{"compound": "La2Ir3PtGe4", "space_group": "P-4m2, tetragonal", "method": "r2SCAN meta-GGA", "principal component of the electric field gradient at the platinum site [×10²¹ V/m²]": 1.97, "EFG asymmetry (Pt)": 0.00}
{"compound": "Cs2HgTaBr6", "space_group": "Pmmn, orthorhombic", "method": "r2SCAN+rVV10", "principal component of the electric field gradient at the mercury site [×10²¹ V/m²]": 3.39, "EFG asymmetry (Hg)": 0.10}
{"compound": "Ba4PtAu", "space_group": "P4/mmm, tetragonal", "method": "r2SCAN meta-GGA", "principal component of the electric field gradient at the gold site [×10²¹ V/m²]": 1.87, "EFG asymmetry (Au)": 0.00, "absolute value of the nuclear quadrupole coupling constant of gold [MHz]": 24.7, "highest Au NQR frequency [MHz]": 12.4}
{"compound": "K2OsCdH6", "space_group": "P-3m1", "method": "r2SCAN meta-GGA", "principal component of the electric field gradient at the osmium site [×10²¹ V/m²]": 18.5, "EFG asymmetry (Os)": 0.00}
{"compound": "NaHgBF4", "space_group": "C2/m", "method": "r2SCAN meta-GGA", "principal component of the electric field gradient at the mercury site [×10²¹ V/m²]": -13.0, "EFG asymmetry (Hg)": 0.14}
{"compound": "Mg2PtZn6", "space_group": "P-3m1", "method": "r2SCAN meta-GGA", "principal component of the electric field gradient at the platinum site [×10²¹ V/m²]": -13.3, "EFG asymmetry (Pt)": 0.00}
{"compound": "SrIrGa2", "space_group": "Cmcm, orthorhombic", "method": "r2SCAN meta-GGA", "principal component of the electric field gradient at the iridium site [×10²¹ V/m²]": 17.1, "EFG asymmetry (Ir)": 0.01}
{"compound": "Ir2ZrGa", "space_group": "I4/mmm, tetragonal", "method": "r2SCAN meta-GGA", "principal component of the electric field gradient at the iridium site [×10²¹ V/m²]": 13.1, "EFG asymmetry (Ir)": 0.00, "absolute value of the nuclear quadrupole coupling constant of iridium [MHz]": 259, "highest Ir NQR frequency [MHz]": 130}
{"compound": "Co3IrGa4", "space_group": "I4/mmm, tetragonal", "method": "r2SCAN meta-GGA", "principal component of the electric field gradient at the iridium site [×10²¹ V/m²]": -4.13, "EFG asymmetry (Ir)": 0.00, "absolute value of the nuclear quadrupole coupling constant of iridium [MHz]": 81.5, "highest Ir NQR frequency [MHz]": 40.8}
{"compound": "Na6IrO6(O2)", "space_group": "P-1, triclinic", "method": "r2SCAN meta-GGA", "principal component of the electric field gradient at the iridium site [×10²¹ V/m²]": -14.0, "EFG asymmetry (Ir)": 0.22, "absolute value of the nuclear quadrupole coupling constant of iridium [MHz]": 276, "highest Ir NQR frequency [MHz]": 139}
{"compound": "Ca3MgNi", "space_group": "C2/m", "method": "r2SCAN meta-GGA", "principal component of the electric field gradient at the magnesium site [×10²¹ V/m²]": 0.66, "EFG asymmetry (Mg)": 0.77, "absolute value of the nuclear quadrupole coupling constant of magnesium [MHz]": 3.18, "highest Mg NQR frequency [MHz]": 0.874, "principal component of the electric field gradient at the nickel site [×10²¹ V/m²]": -0.61, "EFG asymmetry (Ni)": 0.55}
{"compound": "Ti11Au4Zn9", "space_group": "Cmmm, orthorhombic", "method": "r2SCAN meta-GGA", "principal component of the electric field gradient at the gold site [×10²¹ V/m²]": -16.5, "EFG asymmetry (Au)": 0.11, "absolute value of the nuclear quadrupole coupling constant of gold [MHz]": 218, "highest Au NQR frequency [MHz]": 109}
{"compound": "Ba12Pd6Ag", "space_group": "Im-3, cubic", "method": "r2SCAN meta-GGA", "principal component of the electric field gradient at the barium site [×10²¹ V/m²]": 4.56, "EFG asymmetry (Ba)": 0.84, "absolute value of the nuclear quadrupole coupling constant of barium [MHz]": 26.0, "highest Ba NQR frequency [MHz]": 14.4, "principal component of the electric field gradient at the palladium site [×10²¹ V/m²]": 7.55, "EFG asymmetry (Pd)": 0.57}
{"compound": "Ca3PdPt6B2", "space_group": "R-3m, rhombohedral", "method": "r2SCAN meta-GGA", "principal component of the electric field gradient at the boron site [×10²¹ V/m²]": -0.30, "absolute value of the nuclear quadrupole coupling constant of boron [MHz]": 0.295, "highest B NQR frequency [MHz]": 0.147}
{"compound": "SrHgO2", "space_group": "R-3m", "method": "r2SCAN meta-GGA", "principal component of the electric field gradient at the mercury site [×10²¹ V/m²]": -78.4, "EFG asymmetry (Hg)": 0.00}
{"compound": "La5PtZn4", "space_group": "P4/mmm, tetragonal", "method": "r2SCAN meta-GGA", "principal component of the electric field gradient at the platinum site [×10²¹ V/m²]": -6.14, "EFG asymmetry (Pt)": 0.00}
{"compound": "La5Ru2Ir", "space_group": "I4/mcm", "method": "r2SCAN meta-GGA", "principal component of the electric field gradient at the iridium site [×10²¹ V/m²]": -11.4, "EFG asymmetry (Ir)": 0.00}
{"compound": "Sr2AuIn7", "space_group": "P-4m2", "method": "r2SCAN meta-GGA", "principal component of the electric field gradient at the gold site [×10²¹ V/m²]": -12.5, "EFG asymmetry (Au)": 0.00}
{"compound": "K2Li2US4", "space_group": "C2/m, monoclinic", "method": "r2SCAN meta-GGA", "principal component of the electric field gradient at the potassium site [×10²¹ V/m²]": -0.63, "EFG asymmetry (K)": 0.31, "absolute value of the nuclear quadrupole coupling constant of potassium [MHz]": 0.922, "highest K NQR frequency [MHz]": 0.468, "principal component of the electric field gradient at the lithium site [×10²¹ V/m²]": -0.037, "EFG asymmetry (Li)": 0.55}
{"compound": "Sc8CoAu2", "space_group": "C2/m, monoclinic", "method": "r2SCAN meta-GGA", "principal component of the electric field gradient at the gold site [×10²¹ V/m²]": -20.3, "EFG asymmetry (Au)": 0.50}
{"compound": "RbAgHgSe2", "space_group": "C2/m, monoclinic", "method": "r2SCAN+rVV10", "principal component of the electric field gradient at the mercury site [×10²¹ V/m²]": 39.0, "EFG asymmetry (Hg)": 0.34, "absolute value of the nuclear quadrupole coupling constant of mercury [MHz]": 365, "highest Hg NQR frequency [MHz]": 186}
{"compound": "NiAuF", "space_group": "Pmn2_1, orthorhombic", "method": "r2SCAN meta-GGA", "principal component of the electric field gradient at the gold site [×10²¹ V/m²]": 23.5, "EFG asymmetry (Au)": 0.23}
{"compound": "Cs3HgMn2Br9", "space_group": "R3m", "method": "r2SCAN+U+rVV10", "principal component of the electric field gradient at the mercury site [×10²¹ V/m²]": -1.78, "EFG asymmetry (Hg)": 0.06, "absolute value of the nuclear quadrupole coupling constant of mercury [MHz]": 16.6, "highest Hg NQR frequency [MHz]": 8.33}
{"compound": "Nb6Pd5Au", "space_group": "Immm, orthorhombic", "method": "r2SCAN meta-GGA", "principal component of the electric field gradient at the gold site [×10²¹ V/m²]": -12.9, "EFG asymmetry (Au)": 0.00, "absolute value of the nuclear quadrupole coupling constant of gold [MHz]": 171, "highest Au NQR frequency [MHz]": 85.6}
{"compound": "YSc2Ir", "space_group": "Pnma, orthorhombic", "method": "r2SCAN meta-GGA", "principal component of the electric field gradient at the iridium site [×10²¹ V/m²]": 29.8, "EFG asymmetry (Ir)": 0.00, "absolute value of the nuclear quadrupole coupling constant of iridium [MHz]": 588, "highest Ir NQR frequency [MHz]": 294}
{"compound": "Ti3Ni2Pt", "space_group": "P2/m, monoclinic", "method": "r2SCAN meta-GGA", "principal component of the electric field gradient at the platinum site [×10²¹ V/m²]": -7.56, "EFG asymmetry (Pt)": 0.87}
{"compound": "Au6In", "space_group": "R-3", "method": "r2SCAN meta-GGA", "principal component of the electric field gradient at the gold site [×10²¹ V/m²]": -5.88, "EFG asymmetry (Au)": 0.86, "absolute value of the nuclear quadrupole coupling constant of gold [MHz]": 77.7, "highest Au NQR frequency [MHz]": 43.4}
{"compound": "La3AuGe", "space_group": "P-1", "method": "r2SCAN meta-GGA", "principal component of the electric field gradient at the gold site [×10²¹ V/m²]": 15.9, "EFG asymmetry (Au)": 0.88, "absolute value of the nuclear quadrupole coupling constant of gold [MHz]": 210, "highest Au NQR frequency [MHz]": 118}
{"compound": "Gd2YMg3Pd2Au", "space_group": "Amm2", "method": "r2SCAN meta-GGA", "principal component of the electric field gradient at the gold site [×10²¹ V/m²]": 7.03, "EFG asymmetry (Au)": 0.19}
{"compound": "Ca3PdPt2", "space_group": "Cmmm, orthorhombic", "method": "r2SCAN meta-GGA", "principal component of the electric field gradient at the palladium site [×10²¹ V/m²]": -0.85, "EFG asymmetry (Pd)": 0.54, "absolute value of the nuclear quadrupole coupling constant of palladium [MHz]": 13.5, "highest Pd NQR frequency [MHz]": 3.86, "principal component of the electric field gradient at the platinum site [×10²¹ V/m²]": 0.84, "EFG asymmetry (Pt)": 0.89}
{"compound": "Nb3RuPt2", "space_group": "Pmma", "method": "r2SCAN meta-GGA", "principal component of the electric field gradient at the platinum site [×10²¹ V/m²]": 6.36, "EFG asymmetry (Pt)": 0.92}
{"compound": "Rb8AuI4Cl3", "space_group": "R-3m, rhombohedral", "method": "r2SCAN+rVV10", "principal component of the electric field gradient at the gold site [×10²¹ V/m²]": -2.98, "EFG asymmetry (Au)": 0.00, "absolute value of the nuclear quadrupole coupling constant of gold [MHz]": 39.4, "highest Au NQR frequency [MHz]": 19.7}